crystal & system & theory & result \\
\hline
alpha-quartz SiO$_2$ & ($\mathrm{V_{O}}$ + $\mathrm{B_{Si}}$) complex, charge 0, spin 1/2, about C1 symmetry, nucleus: B with 3 O at 1.36 to 1.37 Å, part of the defect, 3.6 Å from the atom with the most spin & r2SCAN on HSE06 geometries & ¹¹B quadrupolar coupling constant C$_Q$ 3.31 MHz; spin-up minus spin-down electron count in the atom's Voronoi cell 0.022 electrons \\
gaseous AlH2I & - & PBE0-D3(BJ) & dipole moment μ 1.02 D; HOMO energy -7.69 eV; calculated ΔE$_{HOMO}$-LUMO 5.80 eV; zero-point correction 36.2 kJ/mol; standard entropy S° at 298 K 273 J/(mol K) \\